Simulation summary

Calculations on In2GaPAs2 (Cm) with DFT (PBEsol) yield a bulk modulus of 63 GPa.